DFT results

second transition state in the aqueous cleavage of the Ge-Ge bond of Ge(GeH3)3-GeH3 (a cluster model of germanium) by F⁻ with NH4⁺, 3 further explicit waters, etchant at 1 mol/L, its parts already together, direct path with no adduct; at this point: H transfer by ωB97M-V/SMD//B3LYP-D4 => WBI(Ge–Ge_leaving) 0.04, partial charge on the central Ge from IAO population analysis 0.44 e, intrinsic atomic orbital (IAO) charge of the departing germanium -0.02 e